Calculated properties

hexagonal Hf4InN3 (space group No. 194), phosphorus replacing nitrogen (site 2 of 2), 1/18 substitution / r2SCAN (remark: doubtful) / substitution energy 2.6 eV
HgZn2Se3 (space group Cc), (010) surface, 18.5 Å film / LDA / electron affinity 4.8 eV
Zn7S6Te (space group R3m), neutral Te-on-Zn antisite (site 2 of 7), 42-atom cell / r2SCAN+D3(BJ) / net spin moment of the cell 0.000 μB / largest spin moment on one atom 0.000 μB
TiNbMoCo (space group Imm2), (100) surface, 6.4 Å film / PBEsol / density of states within about 0.2 eV of the Fermi level 1.401 states/eV per atom / spin polarisation near the Fermi level -1.10 % / largest spin moment on one atom 0.705 μB
AlSeO4F (space group P-1), neutral O vacancy (site 1 of 4), 28-atom cell, from the pure elements / r2SCAN / formation energy 1.2 eV
InB2P2As (space group P3m1), (11-20) surface, 5.2 Å film / SCAN+rVV10 / electron affinity 4.5 eV
Hf2Cu2GeSiBiSb (space group I212121) / HSE06 (remark: doubtful: it includes the strain energy of another functional's geometry) / formation energy -0.3 eV per atom
trigonal Ca3STe2 (space group No. 164), neutral interstitial lithium, 24-atom host supercell / HSE06 / calculated widest gap near the Fermi level 2.017 eV / calculated gap between filled and empty levels 0.000 eV
Nb6O (space group C2/m), neutral Nb vacancy (site 1 of 2), 28-atom cell / HSEsol / density of states within about 0.4 eV of the Fermi level 0.634 states/eV per atom
hexagonal KCuSe (space group No. 194) / HSE06 / calculated band gap 1.3 eV
monoclinic Bi3TeS3 (space group No. 8) / rev-vdW-DF2 (remark: doubtful) / energy of mixing from Bi3Te4 and Bi3S4 in the R-3m structure -6.563 meV/atom
(100)-oriented orthorhombic NbRh5 surface (space group No. 65), slab thickness = 7.7 Å / HSE06 (remark: doubtful: it includes the strain energy of another functional's geometry) / surface energy 2.9 J/m²
Mg2SnGe3O6 (space group Cm) / HSE06 / onset of strong absorption (10 per μm) 3.231 eV / reflectance at 589 nm 15.91 % / refractive index at 589 nm 2.327 / extinction coefficient at 589 nm 0.000 / refractive index at 193 nm 1.831 / extinction coefficient at 193 nm 1.222
SrCaCo4N4 (space group I422) / r2SCAN+rVV10 / volume 14 Å³ per atom
monoclinic ZrNbTe4 (space group No. 12) / r2SCAN+D3(BJ) / lattice constant a 15.06 Å / lattice constant b 3.817 Å / lattice constant c 6.620 Å
(001)-oriented monoclinic Co2SnGe surface (space group No. 14), slab thickness = 13.4 Å / HISS / calculated band gap 0.0 eV
(11-20)-oriented trigonal TiSi2C3 surface (space group No. 156), slab thickness = 9.4 Å / r2SCAN / electron affinity 3.8 eV
TiTaMnIr, (110) film, about 9 Å thick, with Pd for the outermost Ir / PBEsol / density of states within about 0.2 eV of the Fermi level 0.656 states/eV per atom
(110)-oriented tetragonal CaLa5 surface (space group No. 123), slab thickness = 5.1 Å / r2SCAN / work function 2.8 eV
monoclinic InGaAlN3 (space group No. 9), zinc replacing indium, 1/6 substitution / LDA (remark: doubtful: it includes the strain energy of another functional's geometry) / substitution energy 1.5 eV
(110)-oriented tetragonal Fe5WSi4 surface (space group No. 123), slab thickness = 3.8 Å / r2SCAN / net magnetic moment 0.7 μB per atom
Hf10Ga6C (space group P-31m), (10-11) surface, 8.7 Å film / r2SCAN+SOC (remark: doubtful: it includes the strain energy of another functional's geometry) / surface energy 2.1 J/m²
rhombohedral La6NbO12 (space group No. 148) / r2SCAN / lattice constant a 10.33 Å / lattice constant c 9.920 Å
HfPdAu2 (space group Pmmn) / MS0 / density of states within about 0.2 eV of the Fermi level 0.396 states/eV per atom
orthorhombic ScCuZrSe4 (space group No. 74), neutral selenium vacancy (next to 1 Cu, 2 Sc and 1 Zr), 28-atom host supercell / GAM (remark: doubtful) / net spin moment of the cell 0.423 μB / largest spin moment on one atom 0.098 μB
rhombohedral Zr2PS2 (space group No. 166), 2D slab, N = 2 layers / r2SCAN / work function 5.5 eV
Fe13Ge3 (space group Pm-3m), Pd substituting for Ge, 1 in 6 / r2SCAN+rVV10 / density of states within about 0.4 eV of the Fermi level 0.614 states/eV per atom / spin polarisation near the Fermi level -44.62 % / net spin moment of the cell 69.14 μB / largest spin moment on one atom 2.861 μB
rhombohedral Ba7Al10 (space group No. 166), germanium replacing aluminum (site 2 of 3), 1/20 substitution / r2SCAN / density of states within about 0.4 eV of the Fermi level 0.449 states/eV per atom
tetragonal Rb5Cl4I (space group No. 139) / r2SCAN / formation energy -2.1 eV per atom
(110)-oriented orthorhombic Ni2AgCu5 surface (space group No. 25), slab thickness = 8.3 Å / PBEsol / density of states within about 0.2 eV of the Fermi level 0.582 states/eV per atom
monoclinic ScZrCoSi2 (space group No. 12) / PBEsol / lowest optical phonon at the zone centre (negative if imaginary) 131.3 cm⁻¹
(110)-oriented tetragonal Ru2AuAl3 surface (space group No. 123), slab thickness = 8.7 Å / r2SCAN / mean distance to the nearest neighbour 2.544 Å / distance between the film's outermost nuclei 6.828 Å / shortest distance between two atoms 2.436 Å